First-principles data

r2SCAN predicts that a Liᵢ center in RhIrO₄ in Cmmm has a binding energy of a single interstitial Li atom of 1.96 eV, an intercalation voltage for one added Li atom of 1.96 V, a ΔV_rel(Li_i) of 5.6 Å^3 and a M_tot(host cell + one Li atom) − M_tot(host cell) of 0.87 Bohr magnetons.